| formula | space group | case | theory | remark | result |
|---|---|---|---|---|---|
| Mo1 Nb1 Si1 | #189 | Mn atom occupying a Mo lattice site, x_Mn = 16.7% | rSCAN | - | density of states within about 0.4 eV of the Fermi level 0.381 states/eV per atom |
| enargite-type Cu3SbS4 | - | Ge atom occupying a Sb lattice site, 1 of 4 replaced | PBEsol | - | density of states within about 0.4 eV of the Fermi level 0.312 states/eV per atom |
| Pt2Cu3 | Pm | neutral Cu-on-Pt antisite (site 1 of 4), 30-atom cell | SG4 | - | density of states within about 0.4 eV of the Fermi level 0.541 states/eV per atom |
| Nb1 Sn4 Ta1 | #140 | neutral Sn-site vacancy, supercell size: 24 atoms | SCAN | - | density of states within about 0.4 eV of the Fermi level 0.552 states/eV per atom |
| Al2 Pt1 Si1 Sr1 | #107 | - | LDA | - | density of states within about 0.4 eV of the Fermi level 0.352 states/eV per atom |
| Pt4 Si3 Sr2 | #5 | - | HSE06 | - | density of states within about 0.4 eV of the Fermi level 0.436 states/eV per atom |
| Hf3 S3 Se7 Ta2 | #156 | neutral Se-site vacancy (site 7 of 7), supercell size: 45 atoms | r²SCAN+D3(BJ) | - | density of states within about 0.4 eV of the Fermi level 0.422 states/eV per atom |
| Ba2 O6 Sc1 Ti1 | #225 | - | r2SCAN | - | density of states within about 0.4 eV of the Fermi level 0.522 states/eV per atom; spin polarisation near the Fermi level -56.64 %; shear modulus (Hill average) 85.14 GPa; Young's modulus (Hill average) 215.1 GPa; elastic constant C11 271.1 GPa; elastic constant C12 91.68 GPa |
| Ga4 Pt3 Ru1 Y2 | #115 | neutral Ru-on-Pt antisite (5-fold site), supercell size: 40 atoms | EV93 | - | density of states within about 0.4 eV of the Fermi level 0.513 states/eV per atom |
| Cu3 Ni1 | #12 | neutral He at an interstitial site, supercell size: 32 atoms | PBEsol | doubtful: it relaxed to a cell whose proportions differ from the given one's by over 8% | density of states within about 0.4 eV of the Fermi level 0.476 states/eV per atom |
| Mo1 W5 | #123 | vanadium atom occupying a W lattice site (site 3 of 3), 1 of 20 replaced | PBEsol | - | density of states within about 0.4 eV of the Fermi level 0.494 states/eV per atom |
| C4 Mo2 Ta1 W1 | #156 | - | LDA | - | density of states within about 0.4 eV of the Fermi level 0.351 states/eV per atom |